Computed values

an O vacancy with added N near the interface of GeO2 on Ge(001), 0.4 Å into the amorphous GeO2 from interface 1 by HSE06 hybrid DFT (remark: one site in one model; this method missed its lab check) → +1/-1 CTL with respect to the VBM of Ge 0.05 eV
missing Ge atom close to the SiO$_2$/Ge(001) heterointerface, 7.7 Å into Ge from interface 1, 4-fold Ge-coordinated site by HSE06 hybrid DFT (remark: one site in one model; one charge is only metastable; not converged with the cell's size; this method missed its lab check) → +1/0 CTL with respect to the VBM of Ge -0.32 eV, distance of the (+1/0) trap level below E$_C$ of Ge 0.99 eV, defect level (+1/0) above E$_V$ of a-SiO$_2$ 3.08 eV, conduction band minimum of amorphous SiO$_2$ minus the (+1/0) charge transition level 4.39 eV, 0/-1 CTL with respect to the VBM of Ge -0.03 eV, distance of the (0/-1) trap level below E$_C$ of Ge 0.70 eV
near-interfacial V_O (H added) in HfO$_2$/Ge(001), 0.4 Å deep in a-HfO$_2$ from interface 1 (top (001) surface of Ge) by HSE06 hybrid DFT (remark: one site in one model; a metastable level; the passivant doesn't stay bonded at the defect; includes a wider rearrangement of the stack; this method missed its lab check) → 0/-1 CTL with respect to the VBM of Ge 0.05 eV
missing Ge atom close to the Al$_2$O$_3$/Ge(001) heterointerface, 7.6 Å into the germanium beneath its Al$_2$O$_3$-covered top (001) surface (interface 1), position bonded to 4 Ge by HSE06 hybrid DFT (remark: one site in one model; a nearby site is lower; a lower state of another sort isn't counted; not converged with the cell's size; this method missed its lab check) → -2/-3 CTL with respect to the VBM of Ge 0.62 eV, distance of the (-2/-3) trap level below E$_C$ of Ge 0.05 eV, defect level (-2/-3) above E$_V$ of a-Al$_2$O$_3$ 2.90 eV, conduction band minimum of amorphous Al$_2$O$_3$ minus the (-2/-3) charge transition level 2.54 eV